HSE06 run on HgCoS2 [R-3m] finished: electronic DOS in a window of about ±0.4 eV centered on the Fermi energy = 0.389 states/eV per atom
PET-OMAD-S (machine-learned potential) run on BaPtSi3 [I4mm], (100)-oriented surface, 8.8 Å thick film finished: specific surface energy = 0.89 J/m^2
LDA run on Ba2SrCa [F-43m], (110)-oriented surface, 16.6 Å thick film (remark: doubtful) finished: electronic DOS in a window of about ±0.2 eV centered on the Fermi energy = 1.552 states/eV per atom
HSE06 run on Cs3KS2 [P-4m2], neutral point defect V_K, 24-atom simulation cell finished: total spin magnetic moment of the cell = 1 μB, highest spin magnetic moment among all atomic sites = 0.108 μB
MS-B86bl run on CsAgZrF6 [P312], neutral point defect O_i, 27-atom simulation cell finished: total spin magnetic moment of the cell = 2 μB, highest spin magnetic moment among all atomic sites = 1.071 μB
optB88-vdW run on Mg3Y2Au4 [P-3m1], (0001)-oriented surface, 9.5 Å thick film finished: electronic DOS in a window of about ±0.2 eV centered on the Fermi energy = 0.554 states/eV per atom
PBEsol run on ScIn5Sb2Te4 [P1] finished: average volume per atom = 28.5 Å³/atom
r2SCAN run on CuZnAs [Cmc2_1], point defect S_As, 1/8 substitution finished: cell parameter a = 4.126 Å, b-axis lattice constant = 7.138 Å, c lattice constant = 7.157 Å, mean distance between the dopant and its 7 nearest neighbours = 2.597 Å, relative change in volume per atom = -0.956 %
PBEsol run on CrCoNi2 [P4/mmm] (remark: doubtful) finished: vt (polycrystal) = 3.822 km s⁻¹, elastic Debye temperature θD = 576.9 K
PBEsol run on CaMnGe2O7 [C2], point defect F_O (site 2 of 4), 1/21 substitution finished: total spin magnetic moment of the cell = 10 μB, highest spin magnetic moment among all atomic sites = 3.222 μB
GW (G₀W₀@r2SCAN) run on In2B5N7 [Cm] finished: computed maximum bandgap in the neighbourhood of the Fermi energy = 1.480 eV, computed E_LUMO − E_HOMO = 1.480 eV
N12 run on ScPd6Sb [P4/mmm] finished: electronic DOS in a window of about ±0.4 eV centered on the Fermi energy = 0.431 states/eV per atom